| Formula | Symmetry | System | measured | Functional | Formation enthalpy [eV/atom] |
|---|---|---|---|---|---|
| monoclinic InAlS3 | C2/m | - | - | DFT-HSE06 | -0.92 |
| orthorhombic CaNdNi2 | Pmma | - | - | DFT-r2SCAN | -0.16 |
| CuThNTe | P4/nmm | - | - | r2SCAN+rVV10 | -1.34 |
| cubic AcO | Fm-3m | - | - | DFT-PBE | -2.56 |
| cubic Y2MgSe4 | Fd-3m | - | - | DFT-r2SCAN | -1.99 |
| trigonal KLaBe3O5 | P321 | - | - | r2SCAN+rVV10 | -2.77 |
| orthorhombic CmRu2C2 | Fddd | - | - | DFT-r2SCAN | -0.11 |
| rhombohedral SbTe3 | R-3m | - | - | r2SCAN+rVV10 | 0.03 |
| LaClF2 | Cmcm | - | - | DFT-r2SCAN | -3.92 |
| hexagonal GdNiAl | P-62m | - | - | DFT-r2SCAN | -0.55 |
| monoclinic KVTeO5 | P2_1/c | without spin polarization | - | DFT-r2SCAN | -1.96 |
| tetragonal BaEuO2 | P4/nmm | - | - | DFT-r2SCAN | -2.85 |
| orthorhombic ScAl2N3 | Cmc2_1 | - | - | DFT-r2SCAN | -1.70 |
| monoclinic Pb3(PO4)2 | C2/c | - | formation enthalpy = -620.3 kcal/mol (single crystal, 298 K) | DFT-r2SCAN | -2.06 |
| tetragonal BaSrSb | I4/mmm | - | - | DFT-r2SCAN | -1.11 |
| orthorhombic Ca2PdF6 | Cmce | - | - | r2SCAN+rVV10 | -3.32 |